First-principles data

| compound | space group | functional | remark | energy per atom referenced to the P3221 structure [meV per atom] |
|---|---|---|---|---|
| SiO<sub>2</sub> | P6<sub>2</sub>22 | r²SCAN | doubtful: it includes the strain energy of another functional's geometry | 13.82 |
| Te | C2/m | LDA | doubtful: it includes the strain energy of another functional's geometry | 17.93 |
| cinnabar HgTe | - | GGA-PBE | - | -0.12 |
| fluorite-type SnO<sub>2</sub> | Fm-3m | PBE+D3(BJ) | doubtful: it includes the strain energy of another functional's geometry | -278.7 |
| α-quartz GeO<sub>2</sub> | - | HSE | doubtful: it includes the strain energy of another functional's geometry | 0.04 |
| t-Se | - | r²SCAN | - | 0.00 |
| AlPO4 | I-4 | GGA-PBEsol | - | -3.11 |
| β-HgS | F-43m | PBE+D3(BJ) | - | 22.80 |